Simulation summary

Task: estimate the PBE0-D3(BJ) on r²SCAN+rVV10 geometries result for the reaction Si-O + HF → Si-F + H-O of one molecule with one Si-O bond in amorphous SiO₂ containing one OH for every six silicon atoms (simulated as Si₃₆O₇₅H₆) (one representative site, d(Si–O) = 1.61 Å, ∠Si–O–Si = 156°, attacked Si bound to 4 O, leaving O to 2 Si) (remark: barely checked against measurements; the glass is a bond-switching model; probably about 0.2 eV too low, to judge by coupled cluster on molecules; the attacked bond doesn't fully break).
Answer: saddle-point energy (isolated molecule + pristine glass taken as zero) 1.20 eV and energy barrier relative to the most stable pre-reaction complex at the bond 1.26 eV

Q: What does rev-vdW-DF2 on r²SCAN+rVV10 geometries give for the reaction Si-F + NH3 → Si-NH2 + HF of one molecule with one Si-F bond in FSG dielectric (SiOF) with [F] = 7 at.% (Si₃₆F₈O₆₈) (one 1.58 Å bond chosen for a low-energy final state, first coordination shell 1 F + 3 O around the attacked Si and 1 Si around the leaving F) (remark: barely checked against measurements; the glass is a bond-switching model; probably about 0.2 eV too low, to judge by coupled cluster on molecules)?
A: The saddle-point energy (isolated molecule + pristine glass taken as zero) is 0.59 eV and the energy barrier relative to the most stable pre-reaction complex at the bond is 0.91 eV.

Task: estimate the r²SCAN+rVV10 result for the reaction HfCp(NMe2)3 → Hf(C5H5)(NMe2)2* + NMe2* (HfCp(NMe2)3 = (cyclopentadienyl)tris(dimethylamido)hafnium) at a full inhibitor layer of benzenethiol (bound by PhSH → C6H5* + S* + ½ H2; 2.0 per nm²) on clean W(110) surface (1.48 nm² surface unit cell) (remark: not checked against measurements; the inhibitors move aside, over an unknown barrier).
Answer: TS energy relative to separated reactants 1.49 eV, activation energy from the adsorbed state 2.54 eV, shift of the transition-state energy by the inhibitor, inhibited less uninhibited surface, each at its best site 4.46 eV and reaction energy with the products still adsorbed, referenced to the separated reactants 0.64 eV

Task: estimate the r²SCAN+rVV10 result for the reaction HfCl4 → HfCl3* + Cl* at a full inhibitor layer of acetylacetone (enol) (bound by Hacac → C5H7O2* + ½ H2; 2.7 per nm²) on clean Co(0001) surface (1.47 nm² surface unit cell) (remark: not checked against measurements; from a constrained structure, not a true saddle; the inhibitors move aside, over an unknown barrier; the top may be a constrained point on the way into the layer).
Answer: TS energy relative to separated reactants -0.44 eV, activation energy from the adsorbed state 0.01 eV and shift of the transition-state energy by the inhibitor, inhibited less uninhibited surface, each at its best site 1.63 eV

Task: estimate the optB88-vdW//r²SCAN+rVV10 result for the reaction [C2H3O2]* + HfCl4 → Cl* + [C2H3O2]HfCl3 at a full inhibitor layer of acetic acid (bound by AcOH + OH* → C2H3O2* + H2O; 3.4 per nm²) on amorphous SiO2 with 4.1 OH per nm² (1.45 nm² cell) (remark: not checked against measurements; an unconfirmed saddle; one patch of a glass that a learned potential made; the slab has a lower form).
Answer: TS energy relative to separated reactants -0.10 eV and activation energy from the adsorbed state 1.27 eV

Task: estimate the r²SCAN on r²SCAN+rVV10 geometries result for the reaction Si-O + NH3 → Si-NH2 + H-O of one molecule with one Si-O bond in CH₂-bridged OSG (SiCOH) with CH₂ at 25% of the bridging sites (modeled as Si₃₂C₁₆O₄₈H₃₂) (average of 3 typical bonds) (remark: barely checked against measurements; the glass is a bond-switching model; probably about 0.2 eV too low, to judge by coupled cluster on molecules).
Answer: saddle-point energy (isolated molecule + pristine glass taken as zero) 2.23 eV and energy barrier relative to the most stable pre-reaction complex at the bond 2.21 eV

Task: estimate the rev-vdW-DF2//r²SCAN+rVV10 result for the reaction Hf(OiPr)4 → C12H27HfO4* + H* (by C-H scission; Hf(OiPr)4 = tetraisopropoxohafnium) at a full inhibitor layer of (dimethylamino)trimethylsilane (bound by SiMe3(NMe2) → SiC5H14N* + ½ H2; 1.9 per nm²) on clean Ru(0001) surface (1.57 nm² surface unit cell) (remark: not checked against measurements; an unconfirmed saddle; the inhibitors move aside, over an unknown barrier).
Answer: TS energy relative to separated reactants 0.22 eV, activation energy from the adsorbed state 0.41 eV and shift of the transition-state energy by the inhibitor, inhibited less uninhibited surface, each at its best site 2.27 eV

Q: What does rev-vdW-DF2//r²SCAN+rVV10 give for the reaction pyridine → C5H4N* + H* (by C-H scission) on disordered RuO2 layer on Ru(0001), with 3.8 OH per nm² (a model of ruthenium's native oxide) (1.57 nm² cell) (remark: r2SCAN+rVV10 missed its lab check on barriers; its electronic state is in doubt; one patch of a glass that a learned potential made)?
A: The TS energy relative to separated reactants is 0.09 eV.

Q: What does ωB97M-V//r²SCAN+rVV10 give for the reaction MoF6 → MoF5* + F* on amorphous Al₂O₃ slab terminated by 7.2 F per nm² (1.11 nm² surface unit cell) (remark: r2SCAN+rVV10 missed its lab check on barriers; one patch of a glass that a learned potential made; the slab has a lower form)?
A: The TS energy relative to separated reactants is -2.01 eV.

Q: What does r²SCAN+rVV10 give for the reaction MoCl5 → MoCl4* + Cl* at a full inhibitor layer of trimethoxy(propyl)silane (bound by Si(nPr)(OMe)3 → SiC5H13O2* + CH3O*; 1.3 per nm²) on clean (001) surface of C54-TiSi₂ (1.57 nm² surface unit cell) (remark: not checked against measurements; an unconfirmed saddle; other bonds change too; the inhibitors move aside, over an unknown barrier; the slab has a lower form)?
A: The TS energy relative to separated reactants is -5.30 eV, the activation energy from the adsorbed state is 0.01 eV and the shift of the transition-state energy by the inhibitor, inhibited less uninhibited surface, each at its best site is 1.96 eV.

Q: What does r²SCAN+rVV10 give for the reaction Ru(PhEt)(Et-chd) → Ru(PhEt)* + Et-chd (Ru(PhEt)(Et-chd) = (1-ethyl-1,4-cyclohexadiene)(ethylbenzene)ruthenium) on AlN(0001) slab in which three of every four top aluminum atoms carry NH₂ and the fourth carries NH₃ (1.00 nm² surface unit cell) (remark: this method missed its lab check on barriers; a lower path may exist; from a constrained structure, not a true saddle; the polar slab has an unscreened field)?
A: The TS energy relative to separated reactants is 1.17 eV.

Q: What does r²SCAN+rVV10 give for the reaction O-H* + Ru(tmm)(CO)3 → O-Ru(CO)3(tmm·H)* (Ru(tmm)(CO)3 = tricarbonyl(trimethylenemethane)ruthenium) at a full inhibitor layer of 3-hexyne (bound by hexyne + H* → C6H11*; 2.7 per nm²), less one molecule per cell, on amorphous MoO₃ with 4.1 OH/nm² (model of the native oxide on Mo) (1.46 nm² surface unit cell) (remark: not checked against measurements; a surface atom is drawn up, over an unknown barrier; an unconfirmed saddle; one patch of a glass that a learned potential made)?
A: The TS energy relative to separated reactants is 0.95 eV, the activation energy from the adsorbed state is 1.74 eV and the shift of the transition-state energy by the inhibitor, inhibited less uninhibited surface, each at its best site is 0.90 eV.